Crystal	System	Method	Remark	Dissociation energy at 0 K [eV]
the gas-phase dissociation CH2CN⁺ → CN⁺ + CH2	parent molecule: cyanomethyl radical	ωB97M-V//ωB97X-D3(BJ)	not checked against measurements	9.81
the gas-phase dissociation HfOBr2⁻ → HfOBr + Br⁻	-	ωB97M-V//ωB97X-D3(BJ)	not checked against measurements	3.25
the gas-phase dissociation B(GeH3)Cl2⁺ → BCl2⁺ + GeH3	-	ωB97M-V//ωB97X-D3(BJ)	not checked against measurements	1.17
H⁻ formation from gas-phase BH₂I⁻ by neutral loss of BHI	-	ωB97M-V//ωB97X-D3(BJ)	not checked against measurements	4.21